{"formula": "4H-silicon carbide", "sg": "P6_3mc", "case": "vacancy-hydrogen pair (V_C–H_i), C(h) site, total magnetization 1 μ_B (q = +2) and 0 μ_B (q = +1), metastable structure at q = +1", "xc": "DD-r2SCAN", "remark": "one charge is never the lowest (negative U); such values missed their lab check", "E_em^vert (e⁻ capture, initial q = +2) [eV]": 1.85, "vertical photoionisation energy for electron release from charge state +1 [eV]": 3.21, "E_em^vert (h⁺ capture, initial q = +1) [eV]": 0.29, "Franck-Condon photoionization energy for hole release from charge +2 [eV]": 1.65}